Calculated properties

LaMnTiSi2 [I-4m2], using the LaMnTiGe2 cell parameters by MS-PBEl (remark: doubtful) -> density of states within about 0.2 eV of the Fermi level 0.640 states/eV per atom, spin polarisation near the Fermi level -41.05 %, largest spin moment on one atom 3.046 μB
Nb4W2CoNi [R-3m], (0001) biaxial strain, ε = +1% by r²SCAN+rVV10 -> density of states within about 0.2 eV of the Fermi level 0.824 states/eV per atom, spin polarisation near the Fermi level 2.86 %, largest spin moment on one atom 1.655 μB
Hf3Ni [I4/mmm] by TM -> density of states within about 0.2 eV of the Fermi level 1.161 states/eV per atom
RhCo2Ni [Pmm2] by PBEsol+SOC -> density of states within about 0.2 eV of the Fermi level 1.016 states/eV per atom, largest spin moment on one atom 1.756 μB, largest orbital moment on one atom, in size 0.076 μB
HgPbZn2Te4 [C2/m] by SG4 -> density of states within about 0.2 eV of the Fermi level 0.345 states/eV per atom
Mn2Co3Pt2Ni [I-4m2] by HSE06 -> density of states within about 0.2 eV of the Fermi level 0.349 states/eV per atom, spin polarisation near the Fermi level -44.96 %, largest spin moment on one atom 3.946 μB
MgLa3Fe [Pm-3m] by PBEsol -> density of states within about 0.2 eV of the Fermi level 1.077 states/eV per atom
Cr3C2 [Cmcm] by LDA -> density of states within about 0.2 eV of the Fermi level 0.733 states/eV per atom
MgHfYAg [P4mm] by r2SCAN -> density of states within about 0.2 eV of the Fermi level 1.061 states/eV per atom, mean Fermi velocity 2.790 10⁵ m/s
RuP [Pnma], at 12 GPa by optB88-vdW -> density of states within about 0.2 eV of the Fermi level 0.512 states/eV per atom
Pb3SiSe [Imma], on the lattice of Ba3SiSe by vdW-DF-C09 -> density of states within about 0.2 eV of the Fermi level 0.602 states/eV per atom
Ta3VCo2 [Fmm2] by PBEsol -> density of states within about 0.2 eV of the Fermi level 0.909 states/eV per atom
Zr2PbP [P63/mmc], (10-10) biaxial strain, ε = -1% by r2SCAN (remark: doubtful: the average over energy may be far from the value at the Fermi level itself, and can even change the other way) -> density of states within about 0.2 eV of the Fermi level 0.714 states/eV per atom
In3Se4 [R-3m], -2.4% uniaxial strain along [1-100] by HSE12s -> density of states within about 0.2 eV of the Fermi level 0.151 states/eV per atom
TiMo2Si3Ge3 [C2], ε_[010] = -1.2%, uniaxial by LDA -> density of states within about 0.2 eV of the Fermi level 0.385 states/eV per atom
ordered Hf2In0.5Ga0.5 [Cmmm], ε_[010] = +2.4%, uniaxial by PBEsol -> density of states within about 0.2 eV of the Fermi level 0.424 states/eV per atom, energy relative to the unstrained cell 1.342 meV/atom, uniaxial stress, positive in tension 0.781 GPa
RePd5 [Cmmm], -2.4% biaxial strain in the (001) plane by r²SCAN+SOC -> density of states within about 0.2 eV of the Fermi level 0.903 states/eV per atom, energy relative to the unstrained cell 16.48 meV/atom, mean in-plane stress, positive in tension -7.619 GPa
Co2Pt2Cu3 [C2/m], +0.75% biaxial strain in the (001) plane by PBEsol -> density of states within about 0.2 eV of the Fermi level 1.000 states/eV per atom, spin polarisation near the Fermi level -60.91 %, largest spin moment on one atom 1.701 μB, energy relative to the unstrained cell 1.403 meV/atom, mean in-plane stress, positive in tension 2.415 GPa
TaMoRh8 [Cmmm] by r²SCAN+SOC -> density of states within about 0.2 eV of the Fermi level 1.041 states/eV per atom
Cu3AuZn [C2/c] by HSE06 -> density of states within about 0.2 eV of the Fermi level 0.228 states/eV per atom
rutile tantalum dioxide by LDA -> density of states within about 0.2 eV of the Fermi level 0.402 states/eV per atom
NiAg2CuO4 [P2/m], biaxially strained by +1% in the (001) plane, cell otherwise fixed by PBEsol -> density of states within about 0.2 eV of the Fermi level 0.552 states/eV per atom, spin polarisation near the Fermi level -19.97 %, largest spin moment on one atom 0.451 μB
Zr3Ga3Al2 [Pmmm] by mBEEF -> density of states within about 0.2 eV of the Fermi level 0.473 states/eV per atom
MgRh6Pt [C2/m] by rMS-RPBEl -> density of states within about 0.2 eV of the Fermi level 1.098 states/eV per atom